Within optB86b-vdW on r2SCAN geometries, Ag migration by the vacancy mechanism in NbSi2 (space group P6222) (on Si's site, paired with a vacancy of Si) (remark: not checked against measurements) is found to have a vacancy–solute binding energy, positive for attraction of 0.17 eV.
Mo diffusion via vacancies in ScAl (space group Pm-3m, #221) (begun from Mo on an Sc site and an Sc vacancy, lowest pair configuration with Mo relocated to an Al site) was studied in optB86b-vdW on r2SCAN geometries (remark: not checked against measurements; the host rearranges differently round the pair and the lone vacancy), where its vacancy–solute binding energy, positive for attraction equals 0.61 eV.